DFT results

[HSE06] diamond cubic Si (Fd-3m), Au on Si's site next to interstitial Mn, charge -1, spin 5/2, about C3v symmetry, nucleus: Si with 4 Si at 2.36 Å, 4.51 Å from the atom with the most spin, mean of 3 alike (remark: sensitive to the k-mesh; the isotropic part lacks core polarization): isotropic ²⁹Si hyperfine coupling a = -1.75 MHz, axial ²⁹Si hyperfine coupling b (A∥ = a + 2b) = -0.21 MHz
[PBEsol on HSE06 geometries] 4H-CSi (P63mc, #186), defect pair of a C vacancy defect and vanadium at the Si position, 4H polytype, charge -2, spin 1/2, on the hexagonal site of C and the quasi-cubic site of Si, about Cs symmetry, nucleus: Si with 4 C at 1.84 to 1.92 Å, 3.26 Å from the atom with the most spin, mean of 2 alike (remark: the isotropic part lacks core polarization): isotropic ²⁹Si hyperfine coupling a = -22.4 MHz, axial ²⁹Si hyperfine coupling b (A∥ = a + 2b) = -0.78 MHz